Simulation summary

We ran r2SCAN and r2SCAN+rVV10 on As2SO6 in P21212 (remark: signs depend on the cell's orientation) and found that its Pockels coefficient (r41) is -4.03 pm/V, its Pockels coefficient (r52) is -3.01 pm/V and its Pockels coefficient (r63) is -0.96 pm/V.